Computed values

Within PBEsol, LaYAl₂O₆ (P4/mmm) is found to have an energy of mixing from LaAlO3 and YAlO3 in the Pm-3m structure of 3.775 meV/atom.

LaY₃Al₄O₁₂ (Im3̄m) was studied in SevenNet-0+D3(BJ) (machine-learned potential) (remark: doubtful: the cell and its end members may not have kept one structure), where its energy of mixing from LaAlO3 and YAlO3 in the Pm-3m structure equals 1.497 meV/atom.

La₃YAl₄O₁₂ (Im3̄m) was studied in SevenNet-0+D3(BJ) (machine-learned potential) (remark: doubtful: the cell and its end members may not have kept one structure), where its energy of mixing from LaAlO3 and YAlO3 in the Pm-3m structure equals 1.786 meV/atom.